At the r2SCAN+rVV10 level, Bi2In2Se5 (space group P-3m1) (remark: has imaginary modes; may be too low, without LO-TO splitting) shows an ω_max of 174 1/cm.
According to r2SCAN meta-GGA, fluorite-type TmH2 (remark: without LO-TO splitting) has an ω_max(Γ) of 1205 1/cm.